Measurements on BaB6 (Pm-3m) find a Young's modulus of 385.4 GPa (293 K). At the r²SCAN level, barium hexaboride (BaB6) in No. 221 shows a G_VRH of 138.9 GPa, a VRH-averaged elastic modulus E of 318.1 GPa, an elastic stiffness constant C11 of 395.2 GPa, an elastic stiffness constant C12 of 26.65 GPa, an elastic stiffness constant C44 of 114.8 GPa and a Poisson's ratio (Voigt–Reuss–Hill average) of 0.145.

At the MACE-MPA-0 (machine-learned potential) level, lead metaantimonate (PbSb2O6) in No. 51 shows a G_VRH of 30.66 GPa, a VRH-averaged elastic modulus E of 82.85 GPa, a Poisson's ratio (Voigt–Reuss–Hill average) of 0.351, a longitudinal wave speed c_L in a polycrystal of 4.348 km s⁻¹, a polycrystalline transverse sound velocity of 2.082 km s⁻¹ and a Debye temperature Θ_D from the average sound velocity of 287.4 K.

According to SevenNet-0+D3(BJ) (machine-learned potential), YSeCl in Pmmn has a G_VRH of 10.30 GPa, a VRH-averaged elastic modulus E of 27.56 GPa and a Poisson's ratio (Voigt–Reuss–Hill average) of 0.337.

At the SevenNet-l3i5 (machine-learned potential) level, HfCrIr6 in P4/mmm shows a G_VRH of 133.8 GPa, a VRH-averaged elastic modulus E of 348.9 GPa, an elastic stiffness constant C11 of 485.7 GPa, an elastic stiffness constant C12 of 151.8 GPa, an elastic stiffness constant C13 of 236.9 GPa and an elastic stiffness constant C33 of 440.7 GPa.